DFT results

We ran harmonic transition-state theory on r²SCAN+rVV10//rev-vdW-DF2 on the reaction Ti(CH3)* → Ti* + CH3* on Si-terminated C54-TiSi2(111) (remark: the same calculation in rev-vdW-DF2 missed its lab check on barriers) and found that its 200 °C forward rate constant, log10(k/s⁻¹) is 7.1, its 300 °C forward rate constant, log10(k/s⁻¹) is 7.9, its 400 °C forward rate constant, log10(k/s⁻¹) is 8.4 and its log10 of the reverse rate coefficient in s⁻¹ per surface site at 300 °C, for unit coverages of the reacting species is 10.2.

When the reaction Mo(CH2CHCH2)* + O* → Mo* + CH2CH(CH2)O* on Mo(110) is calculated with harmonic transition-state theory on r²SCAN+rVV10//rev-vdW-DF2 (remark: the same calculation in rev-vdW-DF2 missed its lab check on barriers; only an estimate, as no saddle converged), the common logarithm of the rate constant of the forward reaction in s⁻¹ per site, at 200 °C and unit coverages is -9.2, the common logarithm of the rate constant of the forward reaction in s⁻¹ per site, at 300 °C and unit coverages is -5.3, the common logarithm of the rate constant of the forward reaction in s⁻¹ per site, at 400 °C and unit coverages is -2.5 and the log10 of the reverse rate coefficient in s⁻¹ per surface site at 300 °C, for unit coverages of the reacting species is 11.5.